DFT results

At the PBEsol level, the (0001) face of D019 InTi$_{3}$ (#194) shows a work function of 4.33 eV.
At the r2SCAN level, the (011) face of Zn$_{2}$Cu$_{4}$Sr (#62) shows a work function of 2.94 eV.